hexagonal Sc-Al compound ScAl2 in P63/mmc, hexagonal / HSEsol+SOC / density of states within about 0.4 eV of the Fermi energy 0.466 states/eV per atom
orthorhombic GaAl2NP2 in Imm2, orthorhombic, at 6 GPa / r²SCAN0 / calculated direct band gap 2.186 eV
tetragonal LaGaO2S in P4mm, tetragonal / MGGAC (remark: doubtful) / hole effective mass mh* harmonically averaged over directions 0.827 m0
rhombohedral In6GaPAs6 in R3m, rhombohedral / PET-OMAD-S (machine-learned potential) (remark: without LO-TO splitting) / highest-frequency Γ mode without LO–TO splitting 311 cm-1
orthorhombic nickel telluride Ni2Te in Cmcm, orthorhombic, +1% biaxial strain in the (010) plane / rVV10 / V/N 18.3 Å³/atom
Zn2PBr in I-42d, -0.5% uniaxial strain along [001] / GGA-PBEsol / V/N 22.9 Å³/atom
monoclinic Gd2O3 in C2/m, monoclinic / GGA-PBEsol / maximum spin magnetic moment on a single atom 6.851 μ_B
monoclinic zinc nitride ZnN6 in P21/c, monoclinic, +1.5% uniaxial strain along [010] / rVV10 / strain energy Es 0.219 meV/atom / longitudinal stress in uniaxial tension (+) or compression (−) 0.357 GPa
cubic barium zirconium niobium oxide Ba2ZrNbO6 in Fm-3m, cubic, at 4 GPa / PBEsol+DMFT / largest long-lived d-shell local moment in the paramagnetic state 0.253 μ_B / maximum instantaneous local moment of a d shell 1.458 μ_B / effective mass enhancement 1.251
orthorhombic Pd-Zn-Cu-Al compound Pd4ZnCuAl2 in Cmmm, orthorhombic / TM / V/N 13.7 Å³/atom
tetragonal Ti-Cu compound Ti3Cu4 in I4/mmm, tetragonal, -0.5% uniaxial strain along [001] / r²SCAN / mean transverse strain ε_trans 0.172 %
AgCuIn2Te4 in I-4, at 2 GPa / r²SCAN+SOC / calculated direct band gap 0.357 eV
ZrTe2 in R-3m / rVV10 (remark: without LO-TO splitting) / highest-frequency Γ mode without LO–TO splitting 208 cm-1
monoclinic Ta-Co-Cu compound Ta10CoCu in C2/m, monoclinic / GGA-PBEsol / ΔH_mix relative to Ta5Cu (Cmmm) and Ta5Co (Cmmm) 0.139 meV/atom / νH 0.353 / aggregate compressional wave velocity VP 4.311 km s⁻¹ / transverse acoustic velocity vT in polycrystalline form 2.053 km s⁻¹ / Debye temperature from elastic constants 269.5 K
tetragonal sodium thallium tantalum selenide Na2TlTaSe4 in I-42m, tetragonal / r²SCAN / hole effective mass mh* harmonically averaged over directions 0.733 m0
Rb2WOCl5 in I4mm / v2-sregTM / density of states within about 0.2 eV of the Fermi energy 0.449 states/eV per atom